DFT results

hexagonal Zr5Sn3O [P6_3/mcm, No. 193]
functional: PBEsol
density ρ: 7.95 g/cm³
ΔE vs. competing phases: -3 meV/atom
DOS at the Fermi level: 0.52 per eV per atom

monoclinic MnNiSi2 [P2_1, No. 4]
functional: r2SCAN
density ρ: 6.26 g/cm³
ΔE vs. competing phases: 29 meV/atom
crystal binding energy relative to isolated atoms: 4.69 eV atom⁻¹
DOS at the Fermi level: 0.18 per eV per atom

orthorhombic MgVO3 [Cmcm, No. 63]
functional: r2SCAN
density ρ: 2.96 g/cm³
ΔE vs. competing phases: -4 meV/atom
crystal binding energy relative to isolated atoms: 5.79 eV atom⁻¹

Ti4CoSb2 [I4/mcm]
functional: r2SCAN
density ρ: 6.36 g/cm³
ΔE vs. competing phases: 49 meV/atom
crystal binding energy relative to isolated atoms: 4.58 eV atom⁻¹
DOS at the Fermi level: 0.45 per eV per atom

orthorhombic HgZn2Te2S [Cmc2_1, No. 36]
functional: r²SCAN+rVV10
density ρ: 6.35 g/cm³
ΔE vs. competing phases: 82 meV/atom
crystal binding energy relative to isolated atoms: 2.49 eV atom⁻¹

hexagonal ZrPdPb [P6_3/mmc, No. 194]
functional: r²SCANh
density ρ: 11.22 g/cm³
ΔE vs. competing phases: 189 meV/atom

rock-salt yttrium monotelluride
functional: r2SCAN
density ρ: 6.14 g/cm³
ΔE vs. competing phases: 36 meV/atom
DOS at the Fermi level: 0.56 per eV per atom

orthorhombic SrMnN2 [Pbca, No. 61]
functional: r2SCAN
density ρ: 4.94 g/cm³
ΔE vs. competing phases: 129 meV/atom
crystal binding energy relative to isolated atoms: 4.36 eV atom⁻¹
DOS at the Fermi level: 0.13 per eV per atom

hexagonal TaRu7 [P-6m2, No. 187]
functional: r2SCAN
density ρ: 13.16 g/cm³
ΔE vs. competing phases: 39 meV/atom
crystal binding energy relative to isolated atoms: 6.60 eV atom⁻¹
DOS at the Fermi level: 1.02 per eV per atom

β-Ti3Au [Pm-3n]
functional: PBEsol
density ρ: 8.83 g/cm³
ΔE vs. competing phases: -135 meV/atom
DOS at the Fermi level: 0.87 per eV per atom

trigonal Ba3NiRuOsO9 [P-3m1, No. 164]
functional: r2SCAN
density ρ: 7.44 g/cm³
crystal binding energy relative to isolated atoms: 5.46 eV atom⁻¹

monoclinic ordered PbZr0.75Ti0.25O3 [Pm, No. 6]
functional: r2SCAN
density ρ: 7.84 g/cm³
ΔE vs. competing phases: 29 meV/atom
crystal binding energy relative to isolated atoms: 6.00 eV atom⁻¹

NiAs-type titanium monoantimonide
functional: r2SCAN
density ρ: 6.39 g/cm³
ΔE vs. competing phases: -54 meV/atom
crystal binding energy relative to isolated atoms: 4.18 eV atom⁻¹
DOS at the Fermi level: 0.77 per eV per atom

orthorhombic MnCoB3 [Cmcm, No. 63]
functional: r2SCAN
density ρ: 6.24 g/cm³
ΔE vs. competing phases: 186 meV/atom
crystal binding energy relative to isolated atoms: 5.44 eV atom⁻¹
DOS at the Fermi level: 0.28 per eV per atom

cubic FeIr3 [Pm-3m, No. 221]
functional: r2SCAN
density ρ: 19.05 g/cm³
ΔE vs. competing phases: 31 meV/atom
crystal binding energy relative to isolated atoms: 6.59 eV atom⁻¹
DOS at the Fermi level: 0.93 per eV per atom
observed: density 19.3 g/cm³ (chengdeite, X-ray density)

monoclinic Mn3Pt7 [C2/m, No. 12]
functional: r2SCAN
density ρ: 17.00 g/cm³
ΔE vs. competing phases: 21 meV/atom
crystal binding energy relative to isolated atoms: 5.49 eV atom⁻¹
DOS at the Fermi level: 0.66 per eV per atom

monoclinic Mn2Fe3Al [P2/m, No. 10]
functional: PBEsol
density ρ: 7.97 g/cm³
ΔE vs. competing phases: 87 meV/atom

trigonal caesium antimony bromide [P-3m1, No. 164]
functional: r²SCAN+rVV10
density ρ: 4.41 g/cm³
ΔE vs. competing phases: -34 meV/atom
crystal binding energy relative to isolated atoms: 2.87 eV atom⁻¹

calcite-type scandium orthoborate
functional: r²SCAN+rVV10
density ρ: 3.47 g/cm³
crystal binding energy relative to isolated atoms: 7.13 eV atom⁻¹
observed: density 3.47 g/cm³ (calcite, X-ray)

Cu6I5Br [Cm]
functional: r²SCAN+rVV10
density ρ: 5.84 g/cm³
ΔE vs. competing phases: 34 meV/atom
crystal binding energy relative to isolated atoms: 2.98 eV atom⁻¹

perovskite rubidium calcium hydride
functional: r2SCAN
density ρ: 2.32 g/cm³
ΔE vs. competing phases: 9 meV/atom
crystal binding energy relative to isolated atoms: 2.46 eV atom⁻¹

yttrium hafnate pyrochlore
functional: r2SCAN
density ρ: 7.51 g/cm³
ΔE vs. competing phases: 33 meV/atom
crystal binding energy relative to isolated atoms: 7.56 eV atom⁻¹

B1 lithium bromide
functional: r²SCAN+rVV10
density ρ: 3.58 g/cm³
ΔE vs. competing phases: -927 meV/atom
crystal binding energy relative to isolated atoms: 3.29 eV atom⁻¹
observed: density 3.5 g/cm³ (293 K), cohesive energy 3.23 eV per atom (NaCl type)

V3Te4Se2 [C2/m]
functional: r²SCAN+rVV10
density ρ: 6.20 g/cm³
ΔE vs. competing phases: 95 meV/atom
crystal binding energy relative to isolated atoms: 3.95 eV atom⁻¹
DOS at the Fermi level: 0.35 per eV per atom